When ordered Ge$_{0.5}$Si$_{0.5}$O$_2$ (C2) (under uniaxial strain of +3% in the [001] direction) is calculated with DFT-PBEsol, the strain energy E$_s$ is 0.581 meV/atom and the uniaxial stress (tension positive) is 0.439 GPa.